According to r²SCAN, rhombohedral Al2O6Zn3 (space group R3m, no. 160) has a reciprocal of the direction-averaged inverse hole effective mass of 1.383 m_e.